GGA-PBEsol gives H at the Σ3 (112)[1-10] symmetric tilt grain boundary in fcc Cu (one solute atom per 0.63 nm²) (remark: the same calculation in r2SCAN missed its lab check) a lowest segregation energy, referenced to an interstitial site in bulk Cu (negative values favour segregation) of -0.06 eV.